monoclinic LuBr<sub>2</sub>Cl in C2
functional: r2SCAN+rVV10
nearest-neighbour bond length d(Lu–Cl): 2.59 Å
nearest-neighbour bond length d(Lu–Br): 2.73 Å

orthorhombic Y<sub>4</sub>GeSiC in Cmcm
functional: r²SCAN
nearest-neighbour bond length d(Y–C): 2.34 Å
nearest-neighbour bond length d(Y–Ge): 2.95 Å
nearest-neighbour bond length d(Y–Si): 2.95 Å

Ba2CeTcO6 in Fm-3m
functional: r²SCAN
nearest-neighbour bond length d(Tc–O): 2.01 Å
nearest-neighbour bond length d(Ce–O): 2.23 Å
nearest-neighbour bond length d(Ba–O): 3.00 Å

monoclinic TaPd<sub>2</sub>Te<sub>3</sub> in P2<sub>1</sub>/m
functional: r2SCAN+rVV10
nearest-neighbour bond length d(Pd–Te): 2.64 Å
nearest-neighbour bond length d(Ta–Te): 2.75 Å

tetragonal CaSc<sub>4</sub>Ni<sub>5</sub> in P4/mmm
functional: r²SCAN
nearest-neighbour bond length d(Sc–Ni): 2.62 Å
nearest-neighbour bond length d(Ca–Ni): 3.05 Å

Mo2IrPd in Pmm2
functional: r²SCAN
nearest-neighbour bond length d(Mo–Ir): 2.73 Å
nearest-neighbour bond length d(Mo–Pd): 2.73 Å

tetragonal Ag<sub>4</sub>Zn<sub>3</sub>Al in P4/mmm
functional: r²SCAN
nearest-neighbour bond length d(Ag–Zn): 2.72 Å
nearest-neighbour bond length d(Ag–Al): 2.75 Å

tetragonal Fe<sub>5</sub>Ir in P4/mmm
functional: r²SCAN
shortest Fe–Fe bond length: 2.49 Å
nearest-neighbour bond length d(Fe–Ir): 2.58 Å

cubic Rb<sub>2</sub>PbNiBr<sub>6</sub> in Fm-3m
functional: r2SCAN+U+rVV10
nearest-neighbour bond length d(Ni–Br): 2.55 Å
nearest-neighbour bond length d(Pb–Br): 2.93 Å
nearest-neighbour bond length d(Rb–Br): 3.87 Å

Rb2NiPd2S4 in Fmmm
functional: r²SCAN
nearest-neighbour bond length d(Ni–S): 2.21 Å
nearest-neighbour bond length d(Pd–S): 2.36 Å
nearest-neighbour bond length d(Rb–S): 3.54 Å

monoclinic NaFe<sub>3</sub>Br<sub>9</sub> in Cc
functional: r2SCAN+U+rVV10
nearest-neighbour bond length d(Fe–Br): 2.30 Å
nearest-neighbour bond length d(Na–Br): 2.86 Å

tetragonal MoFe<sub>2</sub>Ni<sub>9</sub> in P4/mmm
functional: r²SCAN
nearest-neighbour bond length d(Fe–Ni): 2.47 Å
shortest Ni–Ni bond length: 2.49 Å
nearest-neighbour bond length d(Mo–Ni): 2.50 Å

tetragonal LaEuCuO<sub>4</sub> in I4mm
functional: r²SCAN
nearest-neighbour bond length d(Cu–O): 1.97 Å
nearest-neighbour bond length d(Eu–O): 2.31 Å
nearest-neighbour bond length d(La–O): 2.35 Å

monoclinic C<sub>9</sub>H<sub>19</sub>BN<sub>4</sub>O<sub>5</sub> in Cc
functional: r2SCAN+rVV10
nearest-neighbour bond length d(H–O): 0.99 Å
nearest-neighbour bond length d(C–H): 1.09 Å
nearest-neighbour bond length d(H–N): 1.10 Å
nearest-neighbour bond length d(B–O): 1.41 Å
nearest-neighbour bond length d(O–N): 1.44 Å
nearest-neighbour bond length d(C–N): 1.48 Å

Ag2VF6 in P21/c
functional: r2SCAN+U
nearest-neighbour bond length d(V–F): 1.80 Å
nearest-neighbour bond length d(Ag–F): 2.43 Å

trigonal Ba<sub>4</sub>FeRh<sub>2</sub>O<sub>9</sub> in P321
functional: r2SCAN+U
nearest-neighbour bond length d(Rh–O): 1.99 Å
nearest-neighbour bond length d(Fe–O): 2.08 Å
nearest-neighbour bond length d(Ba–O): 2.56 Å

hexagonal La<sub>3</sub>YBi<sub>5</sub> in P6<sub>3</sub>/mcm
functional: r2SCAN+rVV10
nearest-neighbour bond length d(Y–Bi): 3.14 Å
shortest Bi–Bi bond length: 3.34 Å
nearest-neighbour bond length d(La–Bi): 3.36 Å

orthorhombic CaFe<sub>4</sub>Sn<sub>6</sub> in Fmm2
functional: r²SCAN
shortest Fe–Fe bond length: 2.47 Å
nearest-neighbour bond length d(Fe–Sn): 2.57 Å
nearest-neighbour bond length d(Ca–Sn): 3.28 Å

trigonal Ca<sub>2</sub>Zn<sub>6</sub>Al in P-3m1
functional: r²SCAN
shortest Zn–Zn bond length: 2.56 Å
nearest-neighbour bond length d(Zn–Al): 2.69 Å
nearest-neighbour bond length d(Ca–Zn): 3.08 Å

cubic Sc<sub>4</sub>PtGa<sub>12</sub> in Im-3m
functional: r²SCAN
nearest-neighbour bond length d(Pt–Ga): 2.48 Å
shortest Ga–Ga bond length: 2.68 Å
nearest-neighbour bond length d(Sc–Ga): 2.95 Å

monoclinic KLiCeI<sub>5</sub> in C2/c
functional: r2SCAN+U
nearest-neighbour bond length d(Li–I): 2.74 Å
nearest-neighbour bond length d(Ce–I): 3.14 Å
nearest-neighbour bond length d(K–I): 3.51 Å

orthorhombic Tb<sub>6</sub>Ni<sub>2</sub>Ga in Immm
functional: r²SCAN
shortest Ni–Ni bond length: 2.43 Å
nearest-neighbour bond length d(Tb–Ni): 2.70 Å
nearest-neighbour bond length d(Tb–Ga): 2.99 Å

orthorhombic NiInNbS<sub>3</sub> in Cmcm
functional: r²SCAN
nearest-neighbour bond length d(Ni–S): 2.21 Å
nearest-neighbour bond length d(Nb–S): 2.51 Å
nearest-neighbour bond length d(In–S): 3.05 Å

tetragonal HfRhPtAl in I-4m2
functional: r²SCAN
nearest-neighbour bond length d(Hf–Pt): 2.77 Å
nearest-neighbour bond length d(Hf–Rh): 2.77 Å
nearest-neighbour bond length d(Rh–Al): 2.77 Å

orthorhombic MgFeB<sub>4</sub> in Pbam
functional: r²SCAN
shortest B–B bond length: 1.70 Å
nearest-neighbour bond length d(Fe–B): 2.13 Å
nearest-neighbour bond length d(Mg–B): 2.45 Å

triclinic C<sub>7</sub>H<sub>17</sub>Cl<sub>3</sub>NOTa in P-1
functional: r2SCAN+rVV10
nearest-neighbour bond length d(H–C): 1.09 Å
nearest-neighbour bond length d(C–O): 1.43 Å
nearest-neighbour bond length d(N–C): 1.48 Å
nearest-neighbour bond length d(Ta–O): 1.83 Å
nearest-neighbour bond length d(Ta–Cl): 2.36 Å

orthorhombic La<sub>3</sub>Ir<sub>2</sub>Ge<sub>3</sub> in Cmcm
functional: r²SCAN
nearest-neighbour bond length d(Ir–Ge): 2.50 Å
nearest-neighbour bond length d(La–Ge): 3.12 Å

ScMg3Pt12 in P4/mmm
functional: r²SCAN
nearest-neighbour bond length d(Mg–Pt): 2.77 Å
shortest Pt–Pt bond length: 2.78 Å
nearest-neighbour bond length d(Sc–Pt): 2.79 Å

tetragonal MgRh<sub>2</sub>Sn in P4/mmm
functional: r²SCAN
nearest-neighbour bond length d(Mg–Rh): 2.73 Å
nearest-neighbour bond length d(Rh–Sn): 2.73 Å

rhombohedral Y<sub>2</sub>ZrCo<sub>9</sub> in R-3m
functional: r²SCAN
shortest Co–Co bond length: 2.36 Å
nearest-neighbour bond length d(Zr–Co): 2.84 Å
nearest-neighbour bond length d(Y–Co): 2.88 Å

tetragonal Sr<sub>2</sub>Ir<sub>3</sub>ZnSn<sub>4</sub> in P-4m2
functional: r²SCAN
nearest-neighbour bond length d(Ir–Sn): 2.64 Å
nearest-neighbour bond length d(Zn–Sn): 2.70 Å
nearest-neighbour bond length d(Sr–Sn): 3.46 Å

tetragonal YPd<sub>4</sub>Zn<sub>8</sub> in I4/mmm
functional: r²SCAN
nearest-neighbour bond length d(Pd–Zn): 2.57 Å
shortest Zn–Zn bond length: 2.63 Å
nearest-neighbour bond length d(Y–Zn): 3.02 Å